Within DFT (r2SCAN), Pt2NiCuAl2 (R3m) (+4.5% shear strain between [1-100] and [11-20]) is found to have a mean NN distance of 2.470 Å, a shortest Al nearest-neighbour distance of 2.452 Å and a first-shell Al bond distance (max.) of 2.545 Å.

Within hybrid DFT (HSE06), Cd3HgS2Se2 (R3m) (+1.12% shear deformation between [0001] and [11-20]) is found to have a mean NN distance of 2.581 Å, a shortest Cd nearest-neighbour distance of 2.550 Å and a first-shell Cd bond distance (max.) of 2.665 Å.

Within DFT (r2SCAN), WC-type WN (+2% biaxial (10-10) strain at constant perpendicular cell length) is found to have a mean NN distance of 2.213 Å, a shortest W nearest-neighbour distance of 2.213 Å and a first-shell W bond distance (max.) of 2.228 Å.

BaTiN2 (P4/nmm) (same cell size and shape as BaHfN2) was studied in DFT (r2SCAN), where its mean NN distance equals 2.181 Å and its mean distance d_avg of the 5 nearest atoms from the Ti site equals 2.092 Å.